Crystal & Symmetry & System & Functional & Result & lab value \\
\hline
nickel cadmium zinc oxide NiCdZnO₃ & Imm2 & - & GGA-PBE & density 5.851 g/cm³; mean distance to the nearest neighbour 2.020 Å; lattice constant a 3.400 Å; lattice constant b 3.432 Å; lattice constant c 13.84 Å; mean distance from the Ni site to its 4 nearest neighbours 1.955 Å & - \\
hexagonal Li₃Sb & P6₃/mmc & - & GGA-PBEsol & density 3.071 g/cm³; mean distance to the nearest neighbour 2.681 Å; lattice constant a 4.643 Å; lattice constant c 8.258 Å; mean distance from the Li site to its first shell of neighbours 2.942 Å & density 2.98 g/cm³ (α, from unit cell), a = 4.71, c = 8.326 Å (hexagonal Na3As (D0_18) type, high-temperature modification) \\
Sc3Al2InN6 & P1 & P1 order & r²SCAN & density 5.003 g/cm³; mean distance to the nearest neighbour 2.097 Å; lattice constant a 5.377 Å; lattice constant b 6.916 Å; lattice constant c 7.634 Å & - \\
HfMoS2Te2 & P3m1 & - & rev-vdW-DF2 & density 7.053 g/cm³; mean distance to the nearest neighbour 2.596 Å; lattice constant a 3.492 Å; lattice constant c 13.24 Å; mean distance from the Hf site to its 6 nearest neighbours 2.699 Å & - \\
NbTaAgLiO₆ & R3 & - & GGA-PBEsol & density 7.030 g/cm³; mean distance to the nearest neighbour 1.979 Å; lattice constant a 5.348 Å; lattice constant c 13.86 Å; mean distance from the Ag site to its 6 nearest neighbours 2.514 Å & - \\
Sc2InYN4 & P2/m & - & GGA-PBEsol & density 5.900 g/cm³; mean distance to the nearest neighbour 2.272 Å; lattice constant a 5.620 Å; lattice constant b 3.273 Å; lattice constant c 5.688 Å; β of the conventional cell 109.9 ° & - \\
Zn3AlGaO6 & R3m & - & GGA-PBE & density 5.242 g/cm³; mean distance to the nearest neighbour 1.957 Å; lattice constant a 3.190 Å; lattice constant c 41.93 Å; mean distance from the Al site to its 3 nearest neighbours 1.842 Å & - \\
scandium gallium nitride Sc₃GaN₄ & P4/mmm & - & GGA-PBEsol & density 5.014 g/cm³; mean distance to the nearest neighbour 2.167 Å; lattice constant a 3.131 Å; lattice constant c 8.805 Å; mean distance from the Ga site to its 6 nearest neighbours 2.195 Å & - \\
Ge₂BiSbS₅ & Cm & - & GGA-PBEsol & density 5.093 g/cm³; mean distance to the nearest neighbour 2.550 Å; lattice constant a 12.24 Å; lattice constant b 5.447 Å; lattice constant c 8.617 Å; β of the conventional cell 133.7 ° & - \\
ZrTi2SnO8 & Imm2 & - & GGA-PBE & density 5.090 g/cm³; mean distance to the nearest neighbour 1.984 Å; lattice constant a 6.709 Å; lattice constant b 6.770 Å; lattice constant c 6.230 Å; mean distance from the Zr site to its 6 nearest neighbours 2.098 Å & - \\
Cd₅MgS₃Se₃ & P3m1 & - & r²SCAN & density 4.763 g/cm³; mean distance to the nearest neighbour 2.563 Å; lattice constant a 4.227 Å; lattice constant c 20.72 Å; mean distance from the Cd site to its 4 nearest neighbours 2.602 Å & - \\
zirconium vanadium nitride ZrVN₂ & P4/mmm & - & GGA-PBEsol & density 6.799 g/cm³; mean distance to the nearest neighbour 2.182 Å; lattice constant a 3.085 Å; lattice constant c 4.366 Å; mean distance from the V site to its 6 nearest neighbours 2.182 Å & - \\
intermetallic PdHg & P2₁3 & - & GGA-PBE & density 13.57 g/cm³; mean distance to the nearest neighbour 2.826 Å; lattice constant a 5.316 Å; mean distance from the Pd site to its 7 nearest neighbours 2.846 Å & a = 5.22 Å (FeSi type (B20)); PdHg (potarite, P4/mmm): density 15.03 g/cm³ \\
GaB₂N₂Sb & Cm & - & GGA-PBEsol & density 4.486 g/cm³; mean distance to the nearest neighbour 1.681 Å; lattice constant a 8.787 Å; lattice constant b 2.600 Å; lattice constant c 8.215 Å; β of the conventional cell 108.0 ° & - \\
Ge₂SbAsS₅ & P3m1 & - & rev-vdW-DF2 & density 4.370 g/cm³; mean distance to the nearest neighbour 2.645 Å; lattice constant a 3.792 Å; lattice constant c 15.33 Å; mean distance from the S site to its first shell of neighbours 2.701 Å & - \\
Al₃PAsSb & Imm2 & - & GGA-PBE & density 3.467 g/cm³; mean distance to the nearest neighbour 2.489 Å; lattice constant a 4.117 Å; lattice constant b 4.119 Å; lattice constant c 17.43 Å; mean distance from the Al site to its 4 nearest neighbours 2.523 Å & - \\